At the RPBE//rev-vdW-DF2 level, the reaction Ni(CH3CH(CH2)NC(CH3)NCH(CH3)CH3)* → Ni* + CH3CH(CH2)NC(CH3)NCH(CH3)CH3* on Ni/Si-terminated NiSi(010) (axes b < a < c) (remark: this method puts whole depositions too far uphill; may include a sideways shift of the top layer, which this method favours) shows a reaction energy (each species adsorbed separately) of -0.19 eV.
According to r2SCAN+rVV10, the reaction WF6 → WF5* + F* (dissociative adsorption) on InAs(110) surface without adsorbates (surface supercell of 1.57 nm²) has a zero-point correction to the activation barrier (from the adsorbed state) of -0.02 eV, a zero-point correction to the transition-state energy (relative to the separated reactants) of 0.00 eV, a zero-point correction to the adsorption energy before reaction of 0.02 eV and a zero-point correction to the reaction energy (from the separated reactants to the product) of -0.03 eV.
At the LAK on r2SCAN geometries level, an O atom (bonded to 2 In and 1 Zn; 3.19 Å from the defect) at an O vacancy (charge +2; the missing O was bonded to 2 In and 1 Zn; nearest metals Zn at 2.2 Å, In at 2.3 Å, In at 2.9 Å, Ga at 3.0 Å and In at 3.6 Å) in a-InGaZnO (In:Ga:Zn = 10:1:1) (remark: such values missed their lab check; a learned potential made the glass) shows a quadrupole coupling C_Q of ¹⁷O of 5.08 MHz.
At the r2SCAN meta-GGA level, As on Si's site next to Zr on Si's site in alpha-quartz SiO2 (P3221) (net spin 1 μB at charge 0 and 0 μB at charge -1) (remark: one charge is never the lowest (negative U); such barriers missed their lab check, and real ones can be far lower) shows a classical capture barrier from the configuration-coordinate curves (electron capture at charge 0) of 0.47 eV, a Marcus capture barrier (electron capture at charge 0) of 0.56 eV and a Marcus capture barrier (hole capture at charge -1) of 0.16 eV.
According to PBEsol ΔSCF on r2SCAN+rVV10 geometries, an N atom (in C6H18N3Sn; bonded to 2 C and Sn, and to In of the surface; one of 2 alike) of the adsorbed product of the step O-H* + Sn(NMe2)4 → O-Sn(NMe2)3* + HNMe2 on bixbyite-phase In2O3(111) after hydroxylation, with 3.4 OH/nm² in bridging positions (surface coverage 0.56 nm⁻²) (remark: its lab check passed, but had no case like this; the product may have lower forms) has a core-level N 1s binding energy (from the vacuum level of the adsorbate-free surface, calibrated to one measured line) of 403.28 eV.
At the TASK level, interstitial H near the interface of HfO2 on In-terminated InP(001) (6.2 Å into the InP from interface 2, the lower cation-terminated (001) face of InP against HfO2, bonded to 1 P at charge +1, bonded to 1 In at charge -1) (remark: one site in one model; its depth differs with its charge; the same calculation in HSE06 missed its lab check) shows an effective correlation energy U (charge 0) of -0.87 eV.
According to r2SCAN meta-GGA, a Zn atom (bonded to 4 O at 1.91 to 1.97 Å) in amorphous gallium-zinc oxide (2:1 Ga:Zn) (defect-free, melt-quenched sample 3) (remark: such values missed their lab check; a learned potential made the glass) has a quadrupole coupling C_Q of ⁶⁷Zn of 18.3 MHz and a field-gradient asymmetry η of 0.77.
According to HSE06 ΔSCF on r2SCAN+rVV10 geometries, a C atom (in CF; bonded to F, and to O and Al of the surface) of reacted CF2 (split into CF (on Al and O) and F (on Al)) on bare amorphous Al2O3 (coverage 0.90 per nm²) (remark: its lab check passed, but had no case like this; one small patch, and a learned potential made the glass; other products may be lower; less sure, as electrons probably drifted into a level that the hole pulls down) has a core-level C 1s binding energy (from the vacuum level of the adsorbate-free surface, calibrated to one measured line) of 295.54 eV.
According to HSE06 hybrid DFT, Ag on Zn's site next to N on O's site in wurtzite ZnO (P63mc) (charge +1, spin 1/2, about Cs symmetry, nucleus: O with 4 Zn at 1.94 to 1.98 Å, 4.08 Å from the atom with the most spin, mean of 2 alike) (remark: this charge is never the stable one; the ground state is unsure) has an isotropic ¹⁷O hyperfine coupling a of 9.57 MHz, an axial ¹⁷O hyperfine coupling b (A∥ = a + 2b) of 2.43 MHz, a quadrupole coupling eQVzz/h of ¹⁷O of -0.75 MHz, a field-gradient asymmetry η of 0.37, a net spin on the atom (in its Voronoi cell) of -0.016 electrons and a net s spin on the atom (in its PAW sphere) of -0.001 electrons.
According to harmonic transition-state theory on RPBE//rev-vdW-DF2, the reaction Ta((CH3)3CN)(N(CH3)2)3* → Ta(N(CH3)2)3* + (CH3)3CN* on N-terminated ε-TaN(10-11) (remark: a much lower path may exist) has a log10 of the forward rate constant in s⁻¹ (200 °C) of -1.7, a log10 of the forward rate constant in s⁻¹ (300 °C) of 0.8, a log10 of the forward rate constant in s⁻¹ (400 °C) of 2.7, a log10 of the backward rate constant in s⁻¹ (300 °C, per site at unit coverages) of -12.4 and a log10 of the reaction probability per collision from the gas (300 °C) of -13.7.
According to HSE06 on r2SCAN geometries, an O atom (bonded to 2 In and 2 Zn; 2.88 Å from the defect) at an O vacancy holding one H (charge +1; as H on metal; the missing O was bonded to 1 Ga and 3 Zn; nearest metals Zn at 1.8 Å, Zn at 1.8 Å, Zn at 2.2 Å, Ga at 2.7 Å and Zn at 3.3 Å) in a-InGaZnO (In:Ga:Zn = 1:1:2) (remark: such values missed their lab check; a learned potential made the glass) has a quadrupole coupling C_Q of ¹⁷O of 1.70 MHz.
According to DD-r2SCAN, lithium substituting for gallium complexed with interstitial hydrogen (Li_Ga–H_i) in wurtzite gallium mononitride (energetically preferred configuration in each charge state) (remark: not checked against measurements) has a lowest principal value of the elastic dipole (positive if it expands the crystal) (charge 0) of 4.5 eV, a middle principal value of the elastic dipole (positive if it expands the crystal) (charge 0) of 6.8 eV and a highest principal value of the elastic dipole (positive if it expands the crystal) (charge 0) of 7.7 eV.
At the rev-vdW-DF2 level, the reaction Mo(acac)2* → Mo(acac)* + acac* on Mo(111) (acac: acetylacetonate) (remark: this method puts whole depositions too far uphill) shows a reaction energy (each species adsorbed separately) of -0.21 eV.
At the PBEsol ΔSCF on r2SCAN+rVV10 geometries level, an O atom (bonded to H and C; donating an H bond to O) of intact adsorbed HCOOH on fluorinated monoclinic HfO2(001) surface with 7.6 bridging F atoms per nm² (surface coverage 0.95 nm⁻²) (remark: its lab check passed, but had no case like this; one of several forms of this termination; the surface is metastable, as it has a lower form) shows a core-level O 1s binding energy (from the vacuum level of the adsorbate-free surface, calibrated to one measured line) of 539.29 eV and a core-level O 1s binding-energy shift (relative to the substrate's own line) of 2.77 eV.
According to rev-vdW-DF2 with spin-orbit coupling, a 5-layer stack of H-MoTe2 in AbA CaC AbA BcB CaC stacking (atomic planes listed from the bottom, A/B/C for anions and a/b/c for cations) (remark: not checked against measurements) has a mean electrostatic potential at layer 2's atoms minus layer 1's (from the bottom) of 62.4 mV, a mean electrostatic potential at layer 3's atoms minus layer 2's (from the bottom) of -56.3 mV, a mean electrostatic potential at layer 4's atoms minus layer 3's (from the bottom) of -59.5 mV and a mean electrostatic potential at layer 5's atoms minus layer 4's (from the bottom) of -65.6 mV.
According to r2SCAN meta-GGA, a Zn atom (neighbours O at 1.95, 1.98 and 1.99 Å; H at 1.74 Å; nearest metal Zn at 2.75 Å; 1.74 Å from the defect) at an O vacancy holding one H (charge +1; as H on metal; the missing O was bonded to 3 In and 1 Zn; nearest metals Zn at 2.0 Å, In at 2.3 Å, In at 2.4 Å, In at 2.8 Å and In at 2.8 Å) in a-InGaZnO (In:Ga:Zn = 5:1:6) (remark: such values missed their lab check; a learned potential made the glass) has a quadrupole coupling C_Q of ⁶⁷Zn of -18.0 MHz and a field-gradient asymmetry η of 0.88.